Simulation summary

## O vacancy with 2 neighboring O replaced by 2 N, near the a-Al₂O₃/a-InGa₃Zn₂O₈ interface, 0.7 angstroms inside the Al₂O₃ (amorphous) from interface 1
TASK results
remark: one site in one model; a metastable level in HSE06; the glass itself may hold the carrier; includes a wider rearrangement of the stack; the same calculation in HSE06 missed its lab check
transition level above valence band of amorphous InGa3Zn2O8 (+2/+1): 0.59 eV
transition level above valence band of amorphous InGa3Zn2O8 (+1/0): 0.96 eV

## V_O with added H near the a-HfO₂/a-InGa₃Zn₂O₈ interface, 0.7 angstroms inside the InGa₃Zn₂O₈ (amorphous) from interface 2
HISS results
remark: one site in one model; the glass itself may hold the carrier; the passivant doesn't stay bonded at the defect; a nearby site is lower; a lower state of another sort isn't counted; includes a wider rearrangement of the stack; its depth differs with its charge; the same calculation in HSE06 missed its lab check
transition level above valence band of amorphous InGa3Zn2O8 (+3/+1): 3.55 eV